ZrSi2–InAlP2(001) interface by r²SCAN → interface energy -0.45 J/m²
RhIn on AlGaN2(10-10) by r²SCAN → interface energy 1.82 J/m²
P-3m1 Sb2Te(0001) on P63mc MoN(11-20) by r2SCAN+rVV10 → work of separation 1.61 J/m², shortest distance across 2.72 Å, contact potential 0.24 eV
NiAl(110)/LaScO3(001) stack by r2SCAN+rVV10 (remark: this method failed a lab check: a work of adhesion's change between two substrates) → work of separation 1.57 J/m², work of adhesion (at most twice the metal's surface energy) 1.57 J/m², contact angle 102 degrees
MgTe(10-10) [P6_3mc]/LaCuO2(01-12) [R-3m] interface by r2SCAN+rVV10 with HSE06 band edges → valence offset (film less substrate) 0.53 eV, conduction offset (film less substrate) -0.17 eV
B(01-12) [R-3m]/InSe(0001) [P-6m2] interface by r2SCAN+rVV10 with HSE06 band edges → valence offset (film less substrate) 0.53 eV, conduction offset (film less substrate) 1.49 eV
film of ZrO2(001) [P4_2/nmc] on RbI(100) [Fm-3m] by r2SCAN+rVV10 → work of separation 0.36 J/m², shortest distance across 2.99 Å, interface dipole 1.34 eV
P-3m1 Ti2O(0001) on Fm-3m ZrO2(110) by r2SCAN+rVV10 with HSE06 band edges (remark: this method failed a lab check: a barrier's change between two metals on one substrate) → electron barrier 0.58 eV, hole barrier 4.41 eV
InAlN (12.5% In)/AlGaN (37.5% Al), coherently strained to (0001)-oriented GaN by HSE06 + SOC (remark: this method failed a lab check: barrier for holes) → hole barrier from the first layer into the second -0.230 eV
film of TiN(100) [Fm-3m] on Rh(100) [Fm-3m] by r2SCAN+rVV10 → work of separation 3.03 J/m², shortest distance across 2.19 Å, contact potential -2.37 eV
CaGe–Ge(110) interface by r2SCAN with HSE06 band edges → electron barrier 0.64 eV, hole barrier 0.01 eV
Hg0.625Zn0.375Se/Hg0.4375Mg0.5625Se on InP(001) by HSE06 + SOC → electron barrier from the first layer into the second 0.591 eV, hole barrier from the first layer into the second 0.437 eV, calculated first layer's gap 0.507 eV, calculated second layer's gap 1.535 eV